Task: estimate the r²SCAN+rVV10 with HSE06 band edges result for a hexagonal CdSe(11-20)/tetragonal HfO2(001) heterostructure.
Answer: VBO (film − the substrate) 2.39 eV and CBO (film − the substrate) -2.46 eV

Task: estimate the r²SCAN+rVV10 result for Pn-3m SiC2N4(110) on F-43m BeS(110).
Answer: work of separation W_sep 0.815 J m-2, minimum distance across the interface d_min 1.58 Å and interfacial dipole shift -0.0957 eV

Task: estimate the r²SCAN with HSE06 band edges result for the a-SiO2–Re3Zr interface (remark: a learned potential made the glass; doubtful).
Answer: hole injection barrier 5.42 eV

Q: What does r²SCAN+rVV10 with HSE06 band edges give for cubic Pt(110) deposited on cubic ZnAl2O4(110) (remark: this method failed a lab check: a barrier's change between two metals on one substrate)?
A: The electron injection barrier is 3.01 eV and the hole injection barrier is 3.03 eV.